Compound, Symmetry, Functional, Result
TiCr3Pd12, "P4/mmm, no. 123", DFT (r2SCAN), avg. Bader vol. (Ti) 9.4 Å3; avg. Bader vol. (Cr) 10.8 Å3; avg. Bader vol. (Pd) 16.2 Å3
CuAu3F9, "C222_1, no. 20", DFT (r2SCAN), avg. Bader vol. (Cu) 9.2 Å3; avg. Bader vol. (Au) 19.2 Å3; avg. Bader vol. (F) 13.6 Å3
θ-aluminum fluoride, -, DFT (r2SCAN), avg. Bader vol. (Al) 3.0 Å3; avg. Bader vol. (F) 14.0 Å3
AuSn5P4, "I4/mmm, no. 139", DFT (r2SCAN), avg. Bader vol. (Au) 25.1 Å3; avg. Bader vol. (Sn) 19.8 Å3; avg. Bader vol. (P) 23.4 Å3
V9O22, "P2_1/m, no. 11", r²SCAN+U, avg. Bader vol. (V) 6.7 Å3; avg. Bader vol. (O) 14.1 Å3
Na3La2PaSe6, "C2/m, no. 12", r²SCAN+rVV10, avg. Bader vol. (Na) 9.7 Å3; avg. Bader vol. (La) 22.4 Å3; avg. Bader vol. (Pa) 22.4 Å3; avg. Bader vol. (Se) 38.5 Å3
FrCeAgS3, "Cmcm, no. 63", r²SCAN+rVV10, avg. Bader vol. (Fr) 40.5 Å3; avg. Bader vol. (Ag) 19.6 Å3; avg. Bader vol. (Ce) 18.5 Å3; avg. Bader vol. (S) 30.1 Å3
La2Pt3InGa4, "P-4m2, no. 115", DFT (r2SCAN), avg. Bader vol. (La) 21.8 Å3; avg. Bader vol. (Pt) 25.6 Å3; avg. Bader vol. (In) 20.7 Å3; avg. Bader vol. (Ga) 15.5 Å3
ThRhSn, "P-62m, no. 189", DFT (r2SCAN), avg. Bader vol. (Th) 22.5 Å3; avg. Bader vol. (Rh) 22.4 Å3; avg. Bader vol. (Sn) 22.8 Å3
Ag2CO3, P21/m, DFT (r2SCAN), avg. Bader vol. (Ag) 17.6 Å3; avg. Bader vol. (C) 3.0 Å3; avg. Bader vol. (O) 12.3 Å3
Rb2Na2CeO4, C2/m, DFT (r2SCAN), avg. Bader vol. (Rb) 27.9 Å3; avg. Bader vol. (Na) 9.4 Å3; avg. Bader vol. (Ce) 16.7 Å3; avg. Bader vol. (O) 18.7 Å3
KNa2Np3Se6, C2/m, r²SCAN+rVV10, avg. Bader vol. (K) 19.5 Å3; avg. Bader vol. (Na) 10.3 Å3; avg. Bader vol. (Np) 22.2 Å3; avg. Bader vol. (Se) 38.4 Å3
lanthanum orthoantimonate, "P2_1/c, no. 14", DFT (r2SCAN), avg. Bader vol. (La) 18.3 Å3; avg. Bader vol. (Sb) 9.1 Å3; avg. Bader vol. (O) 13.8 Å3
MnOs2O8, "P-1, no. 2", r²SCAN+rVV10, avg. Bader vol. (Mn) 8.1 Å3; avg. Bader vol. (Os) 11.5 Å3; avg. Bader vol. (O) 13.5 Å3
Co2CrTi3(PO4)6, "R3, no. 146", r²SCAN+U, avg. Bader vol. (Co) 10.8 Å3; avg. Bader vol. (Cr) 7.6 Å3; avg. Bader vol. (Ti) 7.2 Å3; avg. Bader vol. (P) 2.8 Å3; avg. Bader vol. (O) 15.1 Å3
Sc11Pt4Al9, "Cmmm, no. 65", DFT (r2SCAN), avg. Bader vol. (Sc) 11.8 Å3; avg. Bader vol. (Pt) 28.8 Å3; avg. Bader vol. (Al) 23.4 Å3
CsCuAm2Se4, "Cmcm, no. 63", r²SCAN+rVV10, avg. Bader vol. (Cs) 34.6 Å3; avg. Bader vol. (Cu) 14.5 Å3; avg. Bader vol. (Am) 21.7 Å3; avg. Bader vol. (Se) 32.9 Å3
Ta4InC2As, "P-6m2, no. 187", DFT (r2SCAN), avg. Bader vol. (Ta) 13.5 Å3; avg. Bader vol. (In) 23.0 Å3; avg. Bader vol. (C) 11.6 Å3; avg. Bader vol. (As) 19.2 Å3
alpha-silver gallium oxide, "R-3m, no. 166", DFT (r2SCAN), avg. Bader vol. (Ag) 17.8 Å3; avg. Bader vol. (Ga) 7.0 Å3; avg. Bader vol. (O) 11.5 Å3
Ca2SnBr6, "P-31m, no. 162", r²SCAN+rVV10, avg. Bader vol. (Ca) 13.8 Å3; avg. Bader vol. (Sn) 23.6 Å3; avg. Bader vol. (Br) 40.2 Å3
ScZr2SnC, "P4/mmm, no. 123", DFT (r2SCAN), avg. Bader vol. (Sc) 11.4 Å3; avg. Bader vol. (Zr) 16.1 Å3; avg. Bader vol. (Sn) 34.7 Å3; avg. Bader vol. (C) 15.5 Å3
LiLaSbH, "P4/nmm, no. 129", DFT (r2SCAN), avg. Bader vol. (Li) 3.8 Å3; avg. Bader vol. (La) 22.6 Å3; avg. Bader vol. (Sb) 45.8 Å3; avg. Bader vol. (H) 8.4 Å3
La2IrCu3, "Fmmm, no. 69", DFT (r2SCAN), avg. Bader vol. (La) 21.8 Å3; avg. Bader vol. (Ir) 27.0 Å3; avg. Bader vol. (Cu) 18.2 Å3
HoPtF7, "P2_1/c, no. 14", DFT (r2SCAN), avg. Bader vol. (Ho) 12.2 Å3; avg. Bader vol. (Pt) 12.1 Å3; avg. Bader vol. (F) 13.7 Å3
La2Rh3PtSn4, "P-4m2, no. 115", DFT (r2SCAN), avg. Bader vol. (La) 22.7 Å3; avg. Bader vol. (Rh) 22.6 Å3; avg. Bader vol. (Pt) 24.5 Å3; avg. Bader vol. (Sn) 20.8 Å3
Mn4CoRu, "Cmmm, no. 65", DFT (r2SCAN), avg. Bader vol. (Mn) 12.5 Å3; avg. Bader vol. (Co) 12.4 Å3; avg. Bader vol. (Ru) 16.9 Å3
La3Rh6Sb2, Im-3m, DFT (r2SCAN), avg. Bader vol. (La) 22.8 Å3; avg. Bader vol. (Rh) 17.5 Å3; avg. Bader vol. (Sb) 24.0 Å3
FeZrTaO6, P42nm, r²SCAN+U, avg. Bader vol. (Fe) 7.7 Å3; avg. Bader vol. (Zr) 10.0 Å3; avg. Bader vol. (Ta) 9.0 Å3; avg. Bader vol. (O) 13.1 Å3
Ge2As2Te5, P-3m1, r²SCAN+rVV10, avg. Bader vol. (Ge) 19.6 Å3; avg. Bader vol. (As) 21.0 Å3; avg. Bader vol. (Te) 32.9 Å3
Zr3CoRu2, P4/mmm, DFT (r2SCAN), avg. Bader vol. (Zr) 13.5 Å3; avg. Bader vol. (Co) 18.4 Å3; avg. Bader vol. (Ru) 21.7 Å3
Co2NiPdAl4, "R-3m, no. 166", DFT (r2SCAN), avg. Bader vol. (Co) 17.3 Å3; avg. Bader vol. (Ni) 18.4 Å3; avg. Bader vol. (Pd) 22.7 Å3; avg. Bader vol. (Al) 5.8 Å3
La2RhBi4, "P-4m2, no. 115", r²SCAN+rVV10, avg. Bader vol. (La) 23.7 Å3; avg. Bader vol. (Rh) 22.1 Å3; avg. Bader vol. (Bi) 35.3 Å3